Calculated properties

r2SCAN gives TaAl3 in I4/mmm (D022 structure, in compression along [100], other stresses relaxed) an E_strain at 11% compressive strain of 135.4 meV per atom, an E_strain at 11.6% compressive strain of 148.3 meV per atom, an E_strain at 12% compressive strain of 158.1 meV per atom, an E_strain at 12.5% compressive strain of 169.4 meV per atom, an E_strain at 13% compressive strain of 180.5 meV per atom and an E_strain at 14% compressive strain of 201.0 meV per atom. r2SCAN gives an In atom (bonded to 4 O; to 5 O without the defect; 2.75 Å from the defect) at an O vacancy (charge 0; the missing O was bonded to 2 In, 1 Ga and 1 Zn; nearest metals In at 1.7 Å, Zn at 1.9 Å, Ga at 2.1 Å, In at 2.7 Å and Zn at 3.7 Å) in amorphous In-Ga-Zn oxide (In:Ga:Zn = 2:1:3) (remark: such values missed their lab check, which had only other elements; a learned potential made the glass) a nuclear quadrupole interaction constant C_Q(¹¹⁵In) of -171 MHz and a η (EFG) of 0.64. r2SCAN+rVV10//rev-vdW-DF2 gives the formation of AlH(CH3)* and CH3* from AlH(CH3)2* on the Al/Ir-terminated (110) facet of IrAl already carrying 15.6 Ir adatoms per nm² (A = 1.02 nm²) (remark: the same calculation in rev-vdW-DF2 missed its lab check on clean surfaces' barriers; further bonds break past the saddle) an E_TS − E(gas-phase reactant) of -3.37 eV. rev-vdW-DF2 predicts that the reaction NH* → H* + N* on Al/Cu-terminated η2-CuAl(001) (axes b < c < a) (remark: this method missed its lab check) has an activation energy (E_a) relative to the adsorbed reactant state of 1.72 eV. transition-state theory on RPBE with PBEsol's prefactor gives a single Zn adatom at a close-packed step of Nb(110) (remark: the same calculation in r2SCAN+rVV10 missed its lab check on barriers; the slab's magnetism may be an artefact; the prefactor is assumed, and may be tenfold off) an exchange rate per path for step descent at 25 °C of 0.051 s⁻¹, an exchange rate per path for step descent at 100 °C of 26 s⁻¹, an exchange rate per path for step descent at 250 °C of 31000 s⁻¹ and an exchange rate per path for step descent at 400 °C of 1.6e+06 s⁻¹. HSE06 ΔSCF on r2SCAN+rVV10 geometries predicts that an O atom (in C4H10AlO; bonded to C and Al; accepting an H bond from O) of the adsorbed product of the step O-H* + AlMe2(OiPr) → O-AlMe(OiPr)* + CH4 on hydroxylated wurtzite ZnO(10-10), with 3.0 terminal OH, 3.0 bridging OH and 3.0 H2O per nm² of surface (0.75 nm⁻² coverage) (remark: its lab check passed, but had no case like this; the product may have lower forms) has an O 1s core ionization energy (relative to the vacuum level of the surface with no adsorbate, calibrated using one experimental peak) of 535.83 eV and a ΔBE(O 1s) vs. the substrate peak of 0.88 eV. r2SCAN on HSE06 geometries predicts that the complex formed by a missing oxygen atom and a sulfur dopant on an oxygen site in baddeleyite-type HfO2 (charge +1, spin 1/2, on the O site with 3 Hf at a mean 2.08 Å and the O site with 3 Hf at a mean 2.08 Å, about C1 symmetry, nucleus: Hf with 6 O at 2.03 to 2.28 Å and 1 S at 2.50 Å, 5.95 Å from the atom with the most spin) (remark: hardly checked against measurements for such a metal; the orbital term is left out, and may be large; the isotropic part lacks core polarization) has a Hf-177 isotropic HFCC of 46.2 MHz and a dipolar ¹⁷⁷Hf hyperfine coupling constant T (A∥ = a_iso + 2T) of 2.60 MHz. HSE06 predicts that an iron dopant on a boron site in c-BN (spin state with total moment 4 μB for defect charge +1 and 5 μB for defect charge 0, metastable form of the defect at charge +1) (remark: a lower electronic state was found; such barriers missed their lab check, and real ones can be far lower) has a hole capture barrier from Marcus theory (initial charge state 0) of 0.00 eV. PBEsol ΔSCF on r2SCAN+rVV10 geometries predicts that a C atom (bonded to O, and to Si of the surface) of intact adsorbed CO on clean Si0.5Ge0.5(100)-p(2×2) with buckled dimers (0.82 nm⁻² coverage) (remark: not checked against measurements; one random arrangement of the alloy; less sure, as electrons probably drifted into a level that the hole pulls down) has a C 1s binding energy minus that of C bonded to O in gaseous CO of -5.01 eV. r2SCAN on HSE06 geometries gives the complex formed by a zirconium dopant on an aluminum site and a carbon dopant on a nitrogen site in AlN (charge -1, spin 1/2, about Cs symmetry, nucleus: Zr with 4 N at 2.09 to 2.78 Å and 1 C at 2.14 Å, part of the defect and with the most spin) (remark: not checked against measurements) a quadrupolar coupling constant of ⁹¹Zr of -22.4 MHz. ωB97X-D3(BJ) predicts that the gas-phase reaction Ga(CH3)F2 + HF → GaF3 + CH4 has a Ga–C bond distance (reacting bond, first reactant) of 1.93 Å, a Mayer bond order in reactant 1 of the Ga–C bond involved in the reaction of 1.11, a Hirshfeld stockholder charge of the first reactant's gallium atom of 0.69 e, a H–F interatomic distance for the bond undergoing reaction in the second reactant of 0.93 Å and a BO_Mayer(H–F) of the reacting bond in reactant 2 of 0.97. HSE06 on r2SCAN geometries predicts that an O atom (bonded to 3 In and 1 Ga; 3.37 Å from the defect) at an O vacancy holding one H (charge +1; as H on metal; the missing O was bonded to 4 In; nearest metals In at 2.1 Å, In at 2.3 Å, In at 2.5 Å, In at 2.6 Å and Ga at 3.3 Å) in amorphous indium gallium zinc oxide with an atomic ratio of In:Ga:Zn = 4:1:1 (remark: such values missed their lab check; a learned potential made the glass) has a NQCC C_Q for ¹⁷O of -2.70 MHz. r2SCAN+rVV10 gives a fluorinated hexagonal La2O3(0001) model with F, restructured, at a HF coverage of 3.3 per nm² (cell area 1.20 nm²) (remark: a rebuilt layer, which a real surface needn't reach) a Bader charge averaged over added fluorine atoms that each bind 3 La and sit over 0.6 Å below one or more of those of -0.80 e and an avg. F-La bond length (added F bonded to 3 La, ≥1 of them over 0.6 Å above it) of 2.431 Å. PBEsol gives the band of the Si-O stretch of OH bonded to Si (3 modes per cell) at the reacting site before the step O-H* + HfCl4 → O-HfCl3* + HCl on β-Si3N4(0001) with OH and NH coverages of 6.0 and 6.0 nm⁻² (simulation cell of 1.5 nm²) a mean bond length ⟨r⟩ of the stretching bonds of 1.638 Å. BEEF-vdW on rev-vdW-DF2 geometries predicts that an ordered monolayer of the thiol C6H5F9S (R-SH → RS* + H*, R = 1H,1H,2H,2H-perfluorohexyl, H* on a surface anion) on bare anatase TiO2(101) slab (remark: not checked against measurements; a small difference, which magnifies errors; at one density or more, protons moved, so the layer isn't quite the equation's product) has a ΔE_rxn per additional molecule for a coverage change from 2.07 to 2.58 nm⁻² (exothermic if negative) of -1.2 eV and a ΔE_rxn per additional molecule for a coverage change from 2.58 to 3.45 nm⁻² (exothermic if negative) of -1.0 eV. r2SCAN+rVV10 predicts that a 4-atom Fe cluster on TiN(111) capped by 1 ML NH occupying the N sites of the following layer (lowest-lying isomer found, unreacted with the support) (remark: this method missed its lab check; rests on an intact structure that is metastable against reacting with the surface; its magnetic state differs between methods; an idealized termination) has an E_b/n relative to isolated adatoms (positive = attractive) of 0.19 eV, a detachment energy of one atom to an isolated adatom of 0.29 eV, an excess energy per atom relative to the bulk metal of 1.82 eV, a binding energy per atom relative to free atoms (positive = bound) of 3.06 eV and an energy cost of dividing into two surface-bound clusters with 2 and 2 atoms of 0.74 eV. PBEsol predicts that cubic Co in Fm-3m (stretched along [110], otherwise unconstrained) (remark: not checked against measurements; approximate; only a few wavevectors were tested) has an ideal strength (true stress, limited by phonon instability) of 11.9 GPa and a tensile ε_eng at instability onset of 5.5 %. LC-ωPBE-D3(BJ)/SMD//B3LYP-D4 gives the oxidation of the Si–Sn bond in the SiGeSn cluster model SiF3-SnH3 by H2O2 in aqueous solution (3 additional explicit water molecules, 1 M etchant, stepwise oxidation) (remark: this method missed its lab check) a Gibbs free energy of the first intermediate (adduct) relative to the separated reactants at 25 °C of 29.9 kJ/mol, a free energy of the second transition state (formation of the Si–O bond) relative to the isolated reactants at 25 °C of 63.5 kJ/mol, a relative Gibbs energy of the adduct INT2 (25 °C, separated reactants as zero) of 57.3 kJ/mol and a ΔG of TS3 relative to separated reactants (Sn–O formation, Si–Sn and O–O scission, H transfer, 25 °C) of 80.3 kJ/mol. DD-r2SCAN predicts that the complex formed by a carbon dopant on an oxygen site and an arsenic dopant on a silicon site in alpha-quartz SiO2 in P3221 (minimum-energy configuration at every charge state) (remark: not checked against measurements) has a relaxation volume ΔV_rel of the -1 charge state, Fermi energy at the valence band edge of 35.1 Å^3, a relaxation volume in charge state -1 with the Fermi level at the conduction band minimum of 14.4 Å^3, a biaxial strain coefficient of the formation energy ((001) plane, tensile strain positive) in charge state -1, Fermi energy at the valence-band maximum of -213 meV/%, a lowest slope of formation energy vs. tensile strain among defect orientations, uniaxial stress along [100], charge -1, Fermi level at the valence band maximum of -134 meV/% and a max. dE_f/dε over orientations (uniaxial stress ∥ [100], tensile ε > 0, q = -1, E_F = E_VBM) of -19 meV/%. HSE06 on r2SCAN+rVV10 geometries gives Pca2₁ ZrO2 with La on 6.25% and Ta on 6.25% of the cation sites ((001) layer under equibiaxial strain of +2%, one Zr28La2Ta2O64 special quasi-random cell, domain-wall-free switching through Pbcm with oxygen displaced across the cation layers) (remark: not checked against measurements) a ferroelectric switching barrier of 180.3 meV per formula unit. HSE06//r2SCAN+rVV10 gives the reaction H(surface) + HCl(g) → Cl(surface) + H2(g) on Ge(111), H-capped at every top Ge atom, with Cl in place of 7.2 H per nm² (cell area 1.25 nm²) (remark: r2SCAN+rVV10 missed its lab check on metals) a mean energy change of the reaction on going from zero to this coverage of -0.40 eV and a mean energy of reaction for raising the coverage from 4.8 per nm² to this value of -0.28 eV. transition-state theory with Eckart tunneling on PBE0-D3(BJ)//ωB97X-D3(BJ) gives the gas-phase reaction MoCl4 + PH3 → Mo(PH2)Cl3 + HCl (remark: the same calculation in ωB97M-V missed its lab check on rates) a base-10 logarithm of the limiting high-pressure rate constant k_∞ in cm³ molecule⁻¹ s⁻¹ at 100 °C of -23.1, a base-10 logarithm of the limiting high-pressure rate constant k_∞ in cm³ molecule⁻¹ s⁻¹ at 200 °C of -21.0, a base-10 logarithm of the limiting high-pressure rate constant k_∞ in cm³ molecule⁻¹ s⁻¹ at 300 °C of -19.5 and a base-10 logarithm of the limiting high-pressure rate constant k_∞ in cm³ molecule⁻¹ s⁻¹ at 400 °C of -18.5. DD-RSH-CAM predicts that a calcium dopant on a gallium site in cubic ordered Ga0.875Al0.125As in F-43m (ordered alloy, 24g site, 4 As neighbours at a mean 2.46 Å) (remark: spin-orbit coupling matters here, and is left out; may be too deep; this method missed its lab check) has an acceptor ionization energy (0/-) of 0.34 eV and an E_c − ε(0/-) of 1.37 eV. r2SCAN molecular dynamics gives the recoil ejection of SiHCl2 from the surface of Si(110), with one H on each top Si atom, then modified (added HCl: 4.8 per nm²) (kick along the outward normal to the group SiHCl2 as a whole, which has 1 Si-Si bond to the surface and whose Si lies 1.91 Å below the highest atom, 1.25 nm² cell at 0 K, one trajectory after a recoil of 4.862 eV) (remark: may be off, as the trajectory didn't conserve energy well) an attractive force drawing SiHCl2 back to the surface after 18.39 fs of 1.65 eV/Å, an attractive force drawing SiHCl2 back to the surface after 35.99 fs of 1.94 eV/Å, an attractive force drawing SiHCl2 back to the surface after 55.79 fs of 1.93 eV/Å, an attractive force drawing SiHCl2 back to the surface after 82.19 fs of 1.88 eV/Å, an attractive force drawing SiHCl2 back to the surface after 117.39 fs of 1.77 eV/Å and an attractive force drawing SiHCl2 back to the surface after 299.99 fs of 0.04 eV/Å.